crystal & symmetry & case & theory & remark & result \\
\hline
gaseous As(SiH3) & - & name: (silyl)arsenic & ωB97M-V without VV10//ωB97X-D3(BJ) & not checked against measurements & isotropic static electronic polarizability 9.39 Å³ \\
gaseous Cu(vtms) & - & name: (vinyltrimethylsilane)copper & ωB97M-V//ωB97X-D3(BJ) & not checked against measurements & IE_v 5.81 eV; IE_ad (rearranged cation structure) 5.32 eV; vertical electron affinity (VEA) 0.28 eV; adiabatic EA with the anion optimized to a complex of weakly interacting fragments 0.97 eV; vertical detachment energy of the anion (weakly bound fragments) 1.31 eV \\
isolated neutral Mo–W diatomic system & - & lowest-lying state found, taken as positive with the positive pole at W & scalar-relativistic r2SCAN & - & dipole moment at a separation of 0.35 Å -0.32 D; dipole moment at a separation of 0.4 Å -3.05 D; dipole moment at a separation of 0.45 Å -0.20 D; dipole moment at a separation of 0.5 Å -0.91 D; dipole moment at a separation of 0.6 Å 0.18 D; dipole moment at a separation of 0.7 Å -4.98 D \\
β-Si3N4 & P63/m & Bi on Si's site, net spin 0 μB at charge +1 and 1 μB at charge 0 & HSE06 + one-dimensional multiphonon theory & one charge is never the lowest (negative U); such values missed their lab check badly, and real capture can be far faster & direct MPE hole capture cross section at room temperature (initial charge 0) 7.8e-20 cm²; direct MPE hole capture cross section at 150 K (initial charge 0) 6.3e-20 cm²; direct MPE hole capture cross section at 450 K (initial charge 0) 1.5e-19 cm²; hole trapping coefficient at room temperature via direct multiphonon emission, trap charge state 0 prior to capture 9e-13 cm³/s; local Arrhenius activation energy of the cross-section for capturing a hole at charge 0, near 300 K 0.03 eV \\
free-standing ZrO2 slab (parent phase: polar orthorhombic Pca21, orientation: (010), cation layers: 8) & - & polar axis along c, clean surfaces & r2SCAN+rVV10 & the same calculation in HSE06 missed its lab check; the k-mesh can miss a band edge & average bulk-referenced IP of the two surfaces 7.60 eV \\
the reaction Al(Me-amd)(CH3)2* → Al(CH3)2* + Me-amd* on Al/Sc-terminated Al3Sc(111) & - & Me-amd: N,N'-dimethylacetamidinate & r2SCAN+rVV10//rev-vdW-DF2 & the same calculation in rev-vdW-DF2 missed its lab check & forward barrier E_a,fwd, referenced to the adsorbed reactant 0.39 eV; transition-state energy relative to the gas-phase reactant -0.98 eV \\
isolated neutral Cu–Sn diatomic system & - & lowest-lying state found, taken as positive with the positive pole at Sn & scalar-relativistic r2SCAN & - & dipole moment at a separation of 0.7 Å -1.29 D; dipole moment at a separation of 0.8 Å -0.26 D; dipole moment at a separation of 0.9 Å -0.09 D; dipole moment at a separation of 1 Å -1.16 D; dipole moment at a separation of 1.1 Å 0.37 D; dipole moment at a separation of 1.2 Å 0.44 D \\
monoclinic (P21/c) Hf0.5Zr0.5O2 with V on 6.25% of the cation sites and N on 3.12% of the anion sites & - & stress-free, one quasi-random Hf15Zr15V2O62N2 cell & DFT-r2SCAN & not checked against measurements & calculated E_gap (counting any defect levels) 2.59 eV \\
Ru & P6_3/mmc, no. 194 & Zr solute–vacancy exchange jump into a neighboring Ru site, hop length 2.7 Å, hop vector (1, 1, 0) in units of the lattice vectors a, b, c & RPBE & not checked against measurements & migration barrier 0.83 eV \\
indium gallium oxide (amorphous, 1 In per 1 Ga) & - & Ga atom (bonded to 5 O; 2.91 Å from the defect) at interstitial H (charge -1; as a hydroxyl; nearest metals In at 2.7 Å, In at 2.7 Å, Ga at 2.9 Å, In at 3.0 Å and In at 3.0 Å) & LAK on r2SCAN geometries & such values missed their lab check; a learned potential made the glass; metals trap two of the electrons, and in HSE06 such forms are almost never as stable as charge +1 & NQCC C_Q for Ga-71 20.1 MHz \\
SiO2 on Si(001) & - & Si dangling bond (backed by three Si, a model of the Pb1 centre) with added OH near the interface, 0.7 Å into the Si from interface 2 & HISS & one site in one model; the site was built around H, so may be tight; a lower structure may be missing; not checked against measurements & E_b (positive if bound) relative to an isolated OH radical at fixed charge 0 4.71 eV; binding energy (positive if bound) relative to a free OH radical (Fermi level at the VBM of Si) 4.71 eV; binding energy (positive if bound) relative to a free OH radical (Fermi level at mid-gap of Si) 4.71 eV; binding energy (positive if bound) relative to a free OH radical (Fermi level at the CBM of Si) 4.58 eV \\
hydroxylated m-HfO2(-111) with terminal and bridging OH coverages of 2.3 and 2.3 nm⁻² & - & surface O atom (bonded to 3 Hf, and to Si of the adsorbate; 1.2 Å below the adsorbate-free surface's top heavy atom) beside reacted SiH3Cl (split into SiH3 (on Hf and O) and Cl (on Hf)), coverage = 0.76/nm2 & r2SCAN on r2SCAN+rVV10 geometries & other products may be lower & Bader charge on O in the ground state -1.48 e; Bader charge on O in the core-hole state, including the charge of the hole -0.90 e \\
SiHN(C(CH3)(NCH(CH3)2))(CH(CH3)2)* on CoSi2(111) (Si termination) & - & - & optB88-vdW//rev-vdW-DF2 & the same calculation in rev-vdW-DF2 missed its lab check & ΔE_f [CH4(g)/NH3(g)/SiH4(g)/H2(g) reference] 4.57 eV \\
aqueous reaction SiH3-OH + HF2⁻ (Si–O bond scission) & - & 3 additional explicit water molecules, 1 M etchant, associative pathway, not the lowest path found & DLPNO-CCSD(T)/CBS//B3LYP-D4 plus ωB97M-V/SMD solvation & this method missed its lab check; rough, as a constrained structure stands in for a saddle & Gibbs energy of activation at 25 °C taken as the largest increase from the reactants or any preceding minimum 66.8 kJ/mol \\
3C-SiC & F-43m & K on C's site & DFT-r2SCAN & - & potassium Bader net charge at a total defect charge of +4 0.71 e; potassium Bader net charge at a total defect charge of +3 0.71 e; potassium Bader net charge at a total defect charge of +2 0.71 e; potassium Bader net charge at a total defect charge of 0 0.71 e \\
EI fragmentation TeH(SiH3) + e⁻ → [SiH3]⁺ + TeH + 2e⁻ (gas phase) & - & - & r2SCAN-D4//ωB97X-D3(BJ) & not checked against measurements & thermochemical threshold at 0 K 10.86 eV \\
HF2⁻-induced Si–O bond breaking in the oxidized-SiGe model compound Si(OH)3-OGe(OH)3 in water & - & 1 M etchant, 3 more waters treated explicitly, associative channel & ωB97M-V/C-PCM//B3LYP-D4 & this method missed its lab check & Gibbs energy of activation at 25 °C taken as the largest increase from the reactants or any preceding minimum 42.3 kJ/mol; log10 of the Eyring rate constant per bond (s⁻¹) at 25 °C and 1 M etchant 5.4 \\
β-Ga2O3 & C2/m, no. 12 & oxygen divacancy (V_O–V_O), charge-state-specific ground-state geometry & DFT-r2SCAN & not checked against measurements & P_min (q = +2, E_F at VBM), lowest principal value of the elastic dipole tensor P_ij (P > 0 for expansion) -6.5 eV; elastic dipole P_mid (intermediate eigenvalue, positive for outward expansion of the crystal), charge +2, E_F = VBM -0.3 eV; P_1 in the +2 charge state for E_F = E_v (elastic dipole principal values ordered P_1 ≥ P_2 ≥ P_3, positive for dilatation of the crystal) 4.5 eV \\
Mo(110)–amorphous SiO2–Mo(110) junction with O added at an areal density of 1.8 nm⁻² & - & model's 4 O atoms bonded to two Si and one Mo in the amorphous SiO2 in a stack & PBEsol on r2SCAN geometries & atoms' shifts narrowly missed their lab check; one small model of the interface; the stack has a lower, rebuilt form; the shift's zero is unsure by a few tenths of an eV & site-averaged initial-state O 1s XPS shift relative to the mean line 3 to 5.5 Å away from the metal in amorphous SiO2 0.63 eV; minimum initial-state contribution to the O 1s binding-energy shift, measured from the mean line 3 to 5.5 Å into the amorphous SiO2 from the metal 0.28 eV; maximum initial-state O 1s core-level shift relative to the mean line in amorphous SiO2 3 to 5.5 Å from the metal 0.96 eV \\
gaseous Mo(OSiH2OSiH2OSiH2Cl)Cl4 & - & - & ωB97X-D3(BJ) & - & μ_tot 3.71 D \\
gaseous Hf(NMe2)3(NEtMe) & - & name: tris(dimethylamido)(ethylmethylamido)hafnium & PBE0-D3(BJ)//ωB97X-D3(BJ) & not checked against measurements; the ion is at best metastable & electron affinity (adiabatic) -0.66 eV; E(neutral) − E(anion) at the anion's equilibrium geometry 0.50 eV \\
Mn in place of Ti at the 180° domain wall on (100) in tetragonal BaTiO3 & - & with a and b clamped to SrTiO3, charge 0, defect at (0.5, 0.5, 0.5) of the non-polar parent's cell, one defect per 65 Å² of wall & r2SCAN+rVV10 & - & d_min(Mn) at the lowest-energy domain-wall site 1.81 Å; Mn Bader charge at the energetically favoured wall site 1.96 e; magnetic moment of Mn (at its best place at the wall) 2.63 μB; shortest bond length of Mn in the energetically favored domain 1.80 Å; net atomic charge of Mn from Bader analysis, preferred domain 1.96 e; magnetic moment of Mn (in its preferred domain) 2.62 μB \\
the reaction CH3CH2CH2C* → CH3CH2CHC* + H* on Si-terminated hexagonal MoSi2(10-11) & - & - & RPBE//rev-vdW-DF2 & not checked against measurements & energy change of the surface reaction, each species adsorbed on its own -0.03 eV \\
O⁻ + Ni channel in DEA to gaseous NiO & - & - & ωB97M-V//ωB97X-D3(BJ) & not checked against measurements; unsure, as CCSD(T) disagrees; the double hybrid and the other functionals disagree & thermochemical threshold at 0 K 2.17 eV \\
interstitial Cl in amorphous Ga-Zn oxide (Ga:Zn = 1:2) & - & at a site where it rests at charge -1 as a chloride ion, with Cl bonded to Zn at 2.23 Å, Zn at 2.55 Å, Zn at 2.76 Å, Zn at 2.85 Å, Fermi level at the conduction band minimum, against ½Cl2 & HSE06 (relaxed in HSE06) & a learned potential made the glass; not checked against measurements; one site in one model & formation energy in charge state -1 -0.47 eV \\
Al,Ce-codoped polar orthorhombic (Pca2_1) Hf0.5Zr0.5O2 with Al on 6.25% and Ce on 3.12% of the cation sites and compensating vacancies on 1.56% of the O sites & - & at zero stress, single quasirandom Zr15Hf14Al2CeO63 supercell without domain walls, tensor axes: 1 long axis, 3 along P (P = 0 in fluorite) & DFT-HSE06 & not checked against measurements & piezoelectric coefficient e33 -1.48 C m⁻²; piezoelectric coefficient e31 -1.69 C m⁻²; piezoelectric coefficient e32 -1.49 C m⁻²; piezoelectric coefficient e15 -0.23 C m⁻²; piezoelectric coefficient e24 0.70 C m⁻² \\
the gas-phase dissociative ionization e⁻ + IrCp(C2Me2)(CO) → Ir(C2Me2)(CO) + Cp⁺ + 2 e⁻ & - & C2Me2: 2-butyne & r2SCAN-D4//ωB97X-D3(BJ) & not checked against measurements & thermochemical threshold at 0 K 11.74 eV \\
H2O2-induced oxidation in water of the Ga–P linkage in a GaCl2(H2O)–PH2 cluster representing GaP & - & 3 more waters included explicitly, 1 mol dm⁻³ etchant, oxidation proceeds stepwise & ωB97M-V/C-PCM//B3LYP-D4 & this method missed its lab check; includes the metal's uptake of water; the metal may hold too few waters & ΔG of the reactant complex vs. separated reactants (25 °C) 5.6 kJ/mol; Gibbs energy of the first intermediate relative to the separated reactants (with the bond whole and no new group other than water on the metal after the oxidant has split, 25 °C) -329.5 kJ/mol; Gibbs energy of the second intermediate relative to the separated reactants (with the bond whole and no new group other than water on the metal after the oxidant has split, 25 °C) -317.2 kJ/mol; ΔG(isolated reactants → TS3) at 25 °C with the Ga-O bond forming in TS3 -313.1 kJ/mol; Gibbs energy of the third intermediate relative to the separated reactants (with the bond whole and a new group other than water on the metal after the oxidant has split, 25 °C) -317.9 kJ/mol; fourth transition-state free energy with respect to infinitely separated reactants (gallium–phosphorus bond cleavage, 25 °C) -314.7 kJ/mol \\
Zn-O cleavage step in wet etching of In, Ga, Zn or Sn oxide (e.g. IGZO or ITO) with aqueous HCl (cluster model Zn(OH)(H2O)2-OZn(OH)(H2O)2) & - & route starting with metal binding of the new group, in 1 M pre-associated etchant with 3 extra explicit solvent waters & PBE0-D3(BJ)/SMD//B3LYP-D4 & this method missed its lab check; the change with temperature is unreliable; the metal has fewer neighbors than in many solids, so may react far more easily than its film; the metal may hold too few waters; ωB97M-V's barriers on metals are below measured ones; forms with a further bridge, which can be much lower, were left out & per-bond log10 TST rate (rate in s⁻¹) for 1 M preassociated etchant at T = 80 °C 6.0 \\
gaseous FeH2(CO)2 & - & name: dicarbonyldihydridoiron & binary-encounter-Bethe (BEB) theory on Hartree-Fock orbitals with an ωB97M-V threshold & not checked against measurements; Hartree-Fock's electronic state may differ from DFT's & total electron impact ionisation cross-section at 70 eV 8.83 Å²; total electron impact ionisation cross-section at 100 eV 9.00 Å²; total electron impact ionisation cross-section at 200 eV 7.79 Å²; total electron impact ionisation cross-section at 500 eV 4.99 Å²; total electron impact ionisation cross-section at 1000 eV 3.16 Å² \\
one Mn atom on unsupported monolayer h-BN with one missing B atom & - & - & RPBE on r2SCAN+rVV10 geometries & the same calculation in r2SCAN+rVV10 missed its lab check & binding strength at the deepest site, measured from the isolated atom (positive if bound) 7.68 eV; relative energy of the permeation transition state (reference: isolated atom) -6.94 eV; most favourable site energy, adatom on the perfect sheet taken as zero -7.75 eV; saddle-point energy for permeation through the sheet, relative to an adatom on the pristine sheet -7.01 eV \\
Ru atom inserted into amorphous AlN & - & charge +1, Fermi level at the gap centre, ⟨lowest-energy site⟩ averaged over the simulation cells & r2SCAN+rVV10 on r2SCAN geometries & not checked against measurements; a learned potential made the glass & solution energy referenced to bulk Ru 3.12 eV; formation energy with μ_Ru set to the energy of an isolated Ru atom -3.55 eV \\